First-principles data

1. KEuFeH₆ (space group F4̄3m): r²SCAN magnetic moment at the Eu site 6.69 μ_B, magnetic moment at the Fe site -0.74 μ_B
2. TlAgIrBr₆ (space group P312): r2SCAN+rVV10 magnetic moment at the Tl site 0.05 μ_B, magnetic moment at the Ag site 0.13 μ_B, magnetic moment at the Ir site 0.21 μ_B, magnetic moment at the Br site 0.06 μ_B
3. BaAg2PuCl8 (space group P-1): r2SCAN+U magnetic moment at the Pu site 3.92 μ_B
4. Sr₈CrRh₃O₁₆ (space group I4̄2m): r²SCAN magnetic moment at the Cr site -1.70 μ_B
5. VP₂O₇ (space group P2₁/c): r2SCAN+U magnetic moment at the V site 0.81 μ_B
6. AmCl₃·6H₂O (space group P2/c): r2SCAN+rVV10 magnetic moment at the Am site 5.53 μ_B
7. CaNiRh₂B (space group P4/mmm): r²SCAN magnetic moment at the Ni site 0.45 μ_B, magnetic moment at the Rh site 0.18 μ_B
8. Ca₈GaGe₂ (space group C2/m): r²SCAN magnetic moment at the Ga site -0.17 μ_B
9. Ca₃LaGe₂ (space group Pmc2₁): r²SCAN magnetic moment at the La site 0.23 μ_B
10. Ba₄CuZn (space group P4/mmm): r2SCAN+rVV10 magnetic moment at the Cu site 0.06 μ_B, magnetic moment at the Zn site 0.08 μ_B
11. Na2NbF6 (space group P42/mnm): r²SCAN magnetic moment at the Nb site 0.47 μ_B
12. HfCoNiIn (space group F4̄3m): r²SCAN magnetic moment at the Hf site -0.04 μ_B, magnetic moment at the Co site 1.55 μ_B, magnetic moment at the Ni site 0.54 μ_B
13. Cu3FeSe4 (space group Pmn21): r²SCAN magnetic moment at the Fe site 3.34 μ_B
14. Ba₂NiPuO₆ (space group Fm3̄m): r2SCAN+U magnetic moment at the Ni site 1.62 μ_B, magnetic moment at the Pu site 2.23 μ_B, magnetic moment at the O site -0.05 μ_B
15. Na₂U₂HfS₆ (space group C2/m): r²SCAN magnetic moment at the U site 2.46 μ_B, magnetic moment at the Hf site 0.14 μ_B
16. LaMoMnSi₂ (space group I4̄m2): r²SCAN magnetic moment at the La site -0.16 μ_B, magnetic moment at the Mo site -0.60 μ_B, magnetic moment at the Mn site 3.37 μ_B, magnetic moment at the Si site -0.05 μ_B
17. CsNaWBr₆ (space group P3̄1c): r2SCAN+U+rVV10 magnetic moment at the W site 1.41 μ_B
18. Hf₃NbCo₈ (space group R3m): r²SCAN magnetic moment at the Nb site 0.04 μ_B
19. (NH4)2CrCl6 (space group Fm-3m): r2SCAN+U+rVV10 magnetic moment at the Cr site 2.07 μ_B, magnetic moment at the Cl site -0.04 μ_B
20. Ba₂ScNpO₆ (space group C2/m): r²SCAN magnetic moment at the Np site 1.80 μ_B
21. Ti₄NbFe (space group C2/m): r²SCAN magnetic moment at the Nb site 0.09 μ_B, magnetic moment at the Fe site -1.07 μ_B
22. ScCr₂VO₆ (space group R3): r2SCAN+U magnetic moment at the V site 1.53 μ_B
23. Cs₂CrAs₂ (space group Ibam): r2SCAN+rVV10 magnetic moment at the Cr site 2.65 μ_B, magnetic moment at the As site -0.23 μ_B
24. Cs₂CeInBr₆ (space group Pmmn): r2SCAN+U magnetic moment at the Ce site 1.01 μ_B
25. CoMnV₄O₁₂ (space group P1): r2SCAN+U magnetic moment at the Co site 2.60 μ_B, magnetic moment at the Mn site 4.10 μ_B
26. KGaPaBr₆ (space group P3̄1c): r2SCAN+rVV10 magnetic moment at the Pa site 0.97 μ_B
27. Hf₂Co₃Ru (space group R3̄m): r²SCAN magnetic moment at the Hf site -0.23 μ_B, magnetic moment at the Ru site 0.55 μ_B, magnetic moment at the Co site 1.56 μ_B
28. HfNb₂Fe₉ (space group R3̄m): r²SCAN magnetic moment at the Hf site -0.42 μ_B, magnetic moment at the Nb site -0.70 μ_B
29. LiCeSnCl6 (space group P-31c): r2SCAN+U magnetic moment at the Ce site 0.99 μ_B
30. AmCm₃V₄O₁₆ (space group C222): r²SCAN magnetic moment at the Am site -5.43 μ_B
31. Tl₃CeBi₂Se₆ (space group C2/m): r2SCAN+rVV10 magnetic moment at the Ce site 1.02 μ_B
32. CrCo₂Ir (space group Cmcm): r²SCAN magnetic moment at the Cr site -2.68 μ_B, magnetic moment at the Co site 1.76 μ_B, magnetic moment at the Ir site 0.54 μ_B